First-principles data

At the r2SCAN+rVV10 level, Mn2GeSe5 [Pm] (remark: the magnetic order is undecided) shows a largest site-resolved magnetic moment of 3.46 Bohr magnetons, a saturation magnetic polarisation Js of 0.42 T, an absolute value of the spin polarization at EF of 64 % and a min(E_non-FM) − EFM of 1 meV per magnetic atom.
At the r2SCAN meta-GGA level, Co12Rh13H7 [R-3m] shows a largest site-resolved magnetic moment of 2.05 Bohr magnetons, a saturation magnetic polarisation Js of 1.14 T, an absolute value of the spin polarization at EF of 58 % and a min(E_non-FM) − EFM of 109 meV per magnetic atom.